| Formula | System | Method | Remark | O 1s binding energy (referenced to the vacuum level of the adsorbate-free surface, calibrated to one measured line) [eV] | O 1s BE shift from the substrate signal [eV] |
|---|---|---|---|---|---|
| hydroxylated monoclinic HfO2(001), with 7.6 bridging OH per nm² | surface O atom (bonded to 2 Hf; 0.7 Å below the adsorbate-free surface's top heavy atom) beside the adsorbed product of the step O-H* + (O)2Hf(NEtMe)2* → (O)3Hf(NEtMe)* + HNEtMe (earlier: Hf(NEtMe)4 binds at O-H and loses NEtMe as HNEtMe, then the grafted group loses NEtMe as HNEtMe to another O-H), coverage 0.95 per nm² | HSE06 ΔSCF on r²SCAN+rVV10 geometries | its lab check passed, but had no case like this; the product may have lower forms | 534.61 | -0.70 |